Computed values

| Compound | System | Method | Remark | Result |
|---|---|---|---|---|
| α-cristobalite SiO2(101) with 4.9 single silanols per nm² | reaction O-Hf(OEt)3* + H2O → O-Hf(OH)(OEt)2* + EtOH (co-reactant's ligand exchange; following O-H* + Hf(OEt)4 → O-Hf(OEt)3* + EtOH; the grafted Hf is bonded to one O and one OH of the surface), 1.63 nm² cell | r2SCAN+rVV10 | - | ZPE correction to the activation barrier, relative to the adsorbed state -0.10 eV; change in the transition-state energy on including ZPE, versus separated reactants 0.02 eV; zero-point energy correction to the adsorption energy before reaction 0.12 eV; ΔZPE of reaction (separated reactants → separated products) 0.05 eV |
| H-terminated Si(100)-(2×1), one H per dimer atom | etch step H2O2(g) → H2O (near the surface, with no covalent bond to it) + O (on its neighbour Si and a further Si), with the surface's Si-Si parted (the first reaction of H2O2 near the Si-Si back bond of (*Si)2(*SiH)SiH), surface unit cell of 1.18 nm² | r2SCAN+rVV10 | - | ZPE correction to the activation energy from the adsorbed state -0.05 eV; difference in zero-point vibrational energy between the transition state and the separated reactants -0.02 eV; zero-point correction to the adsorption energy before reaction 0.03 eV; zero-point energy correction to the reaction energy, from separated reactants to product 0.05 eV |
| (100) surface of Si₀.₅Ge₀.₅ in the 2×1 reconstruction with one H at each end of every dimer | etch step (*GeH)(*Si)2SiH + HF(g) → (*GeH)(*Si)SiHF + *SiH (HF breaking the Si-Si back bond), Si site, nearest neighbors before the step: H 1.49 Å, Si 2.35 Å, Si 2.36 Å, Ge 2.46 Å, bond broken: 2.36 Å, cell area: 1.22 nm² | r2SCAN+rVV10 | one random arrangement of the alloy | zero-point energy correction to the barrier relative to the adsorbed reactant -0.13 eV; transition-state ZPVE relative to that of the separated reactants -0.09 eV; ZPE correction to the reactant adsorption energy 0.04 eV; ZPE correction to the reaction energy (separated reactants → product) 0.03 eV |
| HfO₂(1̄11) (monoclinic, fluorinated surface, 18.3 F/nm²) | ligand transfer F* + BBr3 → Br* + BFBr2, which hands Br to a top Hf atom (originally bonded to 5 F and 3 O), surface unit cell of 1.31 nm² | r2SCAN+rVV10 | the starting site has a lower form; the surface is metastable, as it has a lower form | ZPE correction to the activation energy from the adsorbed state 0.00 eV; difference in zero-point vibrational energy between the transition state and the separated reactants 0.01 eV; zero-point correction to the adsorption energy before reaction 0.01 eV |
| (0001) surface of β-Si₃N₄ covered by 6.0 NH₂ and 6.0 NH per nm² | reaction N-H* + ZnEt2 → N-ZnEt* + C2H6 (first ligand exchange), surface cell area 1.50 nm² | r2SCAN+rVV10 | - | ZPE correction to the activation barrier, relative to the adsorbed state -0.12 eV; change in the transition-state energy on including ZPE, versus separated reactants -0.10 eV; zero-point energy correction to the adsorption energy before reaction 0.02 eV; ΔZPE of reaction (separated reactants → separated products) 0.02 eV |